Simulation summary

At the GGA-PBEsol level, a neutral interstitial fluorine atom (F_{i}) in NiO (nickel oxide) [R-3m] (periodic cell with 28 atoms) shows a max. displacement of host atoms of 1.065 Å.
At the GGA-PBE level, a neutral interstitial nitrogen atom (N_{i}) in L12 MnNi3 (periodic cell with 32 atoms) shows a max. displacement of host atoms of 0.068 Å.
At the PBE+D3(BJ) level, a neutral F interstitial in Mo2SSe3 [P3m1] (24-atom cell) shows a max. displacement of host atoms of 0.979 Å.
At the GGA-PBEsol level, neutral interstitial nitrogen (N_{i}) in LaIn2N3 (lanthanum indium nitride) [P-3m1] (periodic cell with 24 atoms) shows a max. displacement of host atoms of 0.395 Å.